Simulation summary

| Compound | Symmetry | System | Method | r2SCAN Weyl node separation Δk for the nodes nearest E_F [Å⁻¹] |
|---|---|---|---|---|
| β-PbO2 | - | - | r²SCAN with spin-orbit coupling | 0.00 |
| Cu2NiFeS4 | P-42m, No. 111 | spins: c | r²SCAN with spin-orbit coupling | 0.00 |